DFT results

An O atom (bonded to 1 In and 3 Zn; 3.10 Å from the defect) at interstitial H (charge -1; as H on metal; nearest metals Zn at 1.6 Å, Zn at 1.8 Å, In at 2.7 Å, In at 2.7 Å and Zn at 3.2 Å) in amorphous form of InGaZnO<sub>4</sub> was studied in LAK on r2SCAN geometries (remark: such values missed their lab check; a learned potential made the glass; usually not the lowest form at this charge; includes a lasting rearrangement of the glass), where its NQCC C_Q for ¹⁷O equals 1.15 MHz.